[PBEsol] rhombohedral WRb3O3F3 [R3], shear strain of +1.5% between the [1-100] and [11-20] directions (remark: without LO-TO splitting): maximum zone-center phonon frequency (no LO-TO splitting) = 899 cm⁻¹